crystal; symmetry; system; theory; remark; result
polar orthorhombic (Pca21) HfO2 with N on 3.12% of the anion sites and F on 3.12% of the anion sites; -; stress-free, Hf32O60N2F2 cell, uniform polarization reversal through the tetragonal structure; HSE06 on r2SCAN+rVV10 geometries; the tetragonal structure is distorted; theoretical Eg (at the transition state) 5.9 eV
loss of one I atom from adsorbed SiI2 to the surface, forming SiI* and I*, on Si-terminated Mo5Si3(110); -; -; harmonic transition-state theory on r2SCAN+rVV10//rev-vdW-DF2; the same calculation in rev-vdW-DF2 missed its lab check on barriers; "log10(kf/s⁻¹) at 200 °C 8.8; log10(kf/s⁻¹) at 300 °C 9.5; log10(kf/s⁻¹) at 400 °C 9.9; log10 of the reverse reaction rate per site in s⁻¹ at unit coverages and 300 °C 3.5; common logarithm of the reaction probability per molecule striking the surface from the gas at 300 °C 0.0"
amorphous InGaZnO4 of low density (5.53 g/cm³); -; "Ga atom (with a share of the trapped electrons; neighbours O at 1.87, 1.87 and 2.04 Å; nearest metal Zn at 2.40 Å; 1.45 Å from the defect) at an O vacancy with one H 2.7 Å away (charge -1; as H on metal; the missing O was bonded to 1 Ga and 2 Zn; the metals nearest to the vacant site are Ga at 1.4 Å, Zn at 1.8 Å, Ga at 2.9 Å, Zn at 3.4 Å and Ga at 3.7 Å)"; r²SCAN; "such values missed their lab check; a learned potential made the glass; metals trap two of the electrons, and in HSE06 such forms are almost never as stable as charge +1"; "⁷¹Ga C_Q -29.7 MHz; η (EFG) 0.80"
non-crystalline GeSe2; -; reaction Ge-Se + HBr → Ge-Br + H-Se of one molecule with one Ge-Se bond, at a typical Ge–Se–Ge linkage of 102°, breaking bond 2.36 Å, target Ge bonded to 4 Se, leaving Se to 2 Ge; PBE0-D3(BJ) on r2SCAN+rVV10 geometries; a learned potential made the glass; "theoretical E_LUMO − E_HOMO at Γ for the starting cell without the molecule 2.59 eV; theoretical cell bandgap at the Γ point with the molecule adjacent, prior to reaction 2.40 eV; theoretical HOMO–LUMO gap of the transition-state cell at Γ 2.01 eV; theoretical cell bandgap at the Γ point after the reaction 2.62 eV"
2H-AlN; -; point defect Os_Al, charge +2, spin 1/2, about Cs symmetry, nucleus: N with 1 Os at 1.94 Å and 3 Al at 1.94 to 1.95 Å, 1.94 Å from the atom with the most spin; r2SCAN on HSE06 geometries; -; atomic spin population (Voronoi partitioning) 0.021 electrons
gaseous Hf(MeCp); -; name: (methylcyclopentadienyl)hafnium; binary-encounter-Bethe (BEB) theory on G0W0 levels//ωB97X-D3(BJ); not checked against measurements; "electron collisional ionisation rate coefficient in a Maxwellian plasma with kT_e = 2 eV 4.3e-15 m³/s; electron collisional ionisation rate coefficient in a Maxwellian plasma with kT_e = 3 eV 1.7e-14 m³/s; electron collisional ionisation rate coefficient in a Maxwellian plasma with kT_e = 5 eV 6.2e-14 m³/s; electron collisional ionisation rate coefficient in a Maxwellian plasma with kT_e = 10 eV 2.1e-13 m³/s"
the gas-phase protolysis RhF6 + CH3CH(CH3)OH → Rh(CH3CH(CH3)O)F5 + HF; -; -; r2SCAN-D4//ωB97X-D3(BJ); "the same calculation in ωB97M-V missed its lab check on activation energies; spin-contaminated; part of the path wasn't followed, so the barrier may be higher"; H(TS) − H(separated reactants) at 298 K on the doublet (S = 1/2) surface 95.7 kJ/mol
Ta2C; P-3m1; Ir on C's site; r²SCAN; not checked against measurements; solution energy of Ir relative to bulk Ir and diamond 6.67 eV
amorphous indium gallium zinc oxide with an atomic ratio of In:Ga:Zn = 4:2:3; -; "O atom (bonded to 3 In and 1 Zn; 2.62 Å from the defect) at an O vacancy holding one H (charge -1; as H on metal; the missing O was bonded to 2 In and 1 Ga; nearest metals In at 1.8 Å, In at 1.8 Å, Ga at 2.1 Å, In at 3.1 Å and Ga at 3.2 Å)"; r²SCAN; "such values missed their lab check; a learned potential made the glass; it may ionize in a larger cell; metals trap two of the electrons, and in HSE06 such forms are almost never as stable as charge +1"; "C_Q (e²qQ/h) of ¹⁷O -1.63 MHz; η (EFG) 0.77"
F-terminated amorphous HfO2 (6.7 F nm⁻²); -; C atom (bonded to H and 2 C) of intact adsorbed hexafluoroacetylacetone (enol), surface coverage 0.84 nm⁻²; r2SCAN on r2SCAN+rVV10 geometries; "one small patch, and a learned potential made the glass; the surface is metastable, as it has a lower form; a bond of the surface opens"; "atoms-in-molecules (AIM) charge on C in the ground state 0.10 e; final-state Bader charge of C, including the core-hole charge -1.22 e; adsorbate's uptake of Bader electrons in response to core ionisation (overstates the charge transfer) 0.23"
hexagonal La2O3; P-3m1; F on O's site next to Hf on La's site, charge -1, spin 1/2, on the O site with 6 La at a mean 2.73 Å, about C1 symmetry, nucleus: O with 4 La at 2.32 to 2.39 Å, 2.37 Å from the atom with the most spin; DD-PBE0 on HSE06 geometries; the cell is far too small for this state; "¹⁷O A_iso -2.35 MHz; axial component of the ¹⁷O hyperfine tensor, (A∥ − A_iso)/2 -3.93 MHz; ¹⁷O quadrupole coupling constant 0.92 MHz; atomic spin population (Voronoi partitioning) 0.075 electrons"
(100)-oriented Si slab with a 2×1 reconstruction and every dimer atom singly terminated by F; -; one impact of a neutral 50 eV Ar atom, incident at 55° from the normal, on a line that passes 1.84 Å from F 1.5 Å above the top and 1.23 Å from F 1.5 Å above the top, slab at 0 K, at the moment of the greatest force on the projectile; RPBE on r2SCAN geometries; "not checked against measurements; one trajectory, not a mean"; potential energy referenced to the undisturbed surface and a distant projectile 12.53 eV